Sn2PtS4Se2 (C2/m), freestanding sheet, 1 layer thick
functional: optB88-vdW
electron affinity χ: 5.00 eV

RbO3Cl (R3m)
functional: HSE06@PBE
calculated band gap Eg: 6.98 eV

tetradymite (Bi2Te2S), freestanding sheet, 2-layer slab
functional: r2SCAN+D3(BJ)
average nearest-neighbor distance: 3.015 Å
separation of the outermost nuclei along the surface normal: 17.21 Å
mean interlayer distance: 10.18 Å

Cd4SSe2Te (P3m1), neutral Se vacancy (site 2 of 2), 32-atom cell, from the pure elements
functional: PBE
remark: doubtful
ΔEf: 2.67 eV

cotunnite-type barium bromide, neutral barium interstitial, calculated in a cell of 24 atoms
functional: TPSS
calculated max. energy gap near EF: 4.105 eV
calculated energy separation between the highest filled and lowest empty states: 0.158 eV

FeAsCl(010) (Pmn21), d_slab = 11.4 Å
functional: PBEsol
remark: doubtful
average nearest-neighbor distance: 2.213 Å
vertical distance between the film's topmost and bottommost nuclei: 10.47 Å
shortest interatomic distance: 2.152 Å

AlGaCl6, substitutional zinc on the gallium site in a sheet, 1-in-4 replacement
functional: PBEsol
total spin moment per cell: 1 μB
largest local magnetic moment (spin contribution): 0.055 μB

ZrTi4N5 (R-3m)
functional: LDA
remark: doubtful: it includes the strain energy of another functional's geometry
formation enthalpy: -2.14 eV per atom

SrAuSi3 (I4mm)
functional: r2SCAN
cell volume per atom: 19.4 Å³/atom

ZnCdRh4O8 (F-43m)
functional: SevenNet-l3i5 (machine-learned potential)
modulus of rigidity (Hill average): 29.23 GPa
Young's modulus (Voigt–Reuss–Hill average): 82.75 GPa
maximum zone-centre vibrational frequency of the computational cell: 601.7 cm^-1
energy relative to the composition-weighted average of ZnRh2O4 and CdRh2O4 in their Fd-3m forms: 14.7 meV/atom
νH: 0.415
longitudinal acoustic velocity (polycrystalline average): 5.384 km s⁻¹

Ga6TeSe2S3, freestanding sheet
functional: PBE
mean 2D Young's modulus: 67.20 N/m

rock-salt calcium telluride (Fm-3m), substitutional bromine on the tellurium site, 1-in-16 replacement
functional: SevenNet-l3i5 (machine-learned potential)
substitutional energy: -0.84 eV

TiGeO4 (Cmmm), (010) surface, 13.0 Å film
functional: MACE-MPA-0 (machine-learned potential)
surface energy σ: 0.71 J m⁻²

silica (Pna21), neutral interstitial copper atom, 24-atom supercell, Si-rich conditions
functional: r2SCAN
remark: doubtful: it includes the strain energy of another functional's geometry
ΔEf: 3.94 eV

calcium sulfate(110) (F-43m), d_slab = 9.0 Å
functional: PBE0@PBE
calculated band gap Eg: 6.55 eV

MnFe3 (P4/mmm)
functional: PBEsol
magnetization M: 1.82 μB per atom

AgBiS(010) (Pnma), d_slab = 6.6 Å
functional: PBE
surface energy σ: 0.18 J m⁻²

MnBi2S2Te2 (R3m), freestanding sheet, 1 layer thick
functional: LDA
largest local magnetic moment (spin contribution): 4.603 μB

BiSbTe3 (P21/m), freestanding sheet, 2-layer slab
functional: PET-OMat-S+D3(BJ) (machine-learned potential)
cleaving energy: 0.40 J m⁻²

Cu3Zn (R-3m), (11-20) surface, 5.1 Å film
functional: LDA
workfunction: 4.62 eV

MoSSe (P-3m1), sheet, 3 layers
functional: MS2
calculated direct gap Eg,dir: 1.640 eV

magnesium phosphide (Pn-3m)
functional: PBE
calculated band gap Eg: 1.09 eV
observed: Mg3P2 (Ia-3): band gap 1.6 eV (approximate value)

aluminum nitride(10-10), d_slab = 8.1 Å
functional: PBEsol+D3(BJ)
calculated band gap Eg: 2.59 eV
observed: bulk AlN (2H, P63mc): band gap 6.2 eV (direct)

Al4AsP3 (P-43m), neutral antisite arsenic on the phosphorus sublattice, 32-atom cell, chemical potentials of the pure elements
functional: MACE-MPA-0 (machine-learned potential)
ΔEf: 0.31 eV

SnSiO4 (P2), neutral O vacancy (site 4 of 6), 36-atom cell, from the pure elements
functional: PBEsol
ΔEf: 2.02 eV

alpha-calcium fluoride
functional: HSE06@PBE
calculated max. energy gap near EF: 9.486 eV
calculated energy separation between the highest filled and lowest empty states: 9.486 eV
observed: band gap 11.92 eV

V2WMoS8 (Pmm2)
functional: LDA
remark: doubtful: the average over energy may be far from the value at the Fermi level itself, and can even change the other way
D(E) averaged from about 0.4 eV below to about 0.4 eV above EF: 0.461 states/eV per atom

Ni2AuSn (Cmcm), (001) surface, 4.3 Å film
functional: PBEsol
workfunction: 4.66 eV

CsTlClI (P4mm)
functional: PET-OMat-S+D3(BJ) (machine-learned potential)
compression modulus: 12 GPa

HfSn2S4Se2, neutral missing tin atom (next to 3 S and 3 Se) in a sheet, calculated in a cell of 27 atoms
functional: PBE
separation of the outermost nuclei along the surface normal: 3.485 Å
mean outward relaxation of the nearest neighbours around the defect: -0.380 Å
maximum host-atom displacement: 2.341 Å

silicon carbide(10-10) (P63/mmc), d_slab = 7.5 Å
functional: PBE
average nearest-neighbor distance: 1.997 Å
vertical distance between the film's topmost and bottommost nuclei: 6.440 Å
shortest interatomic distance: 1.972 Å

InBAsBi (R3m), substitutional selenium on the bismuth site, with 14.3% selenium
functional: PW91
remark: doubtful
D(E) averaged from about 0.4 eV below to about 0.4 eV above EF: 0.136 states/eV per atom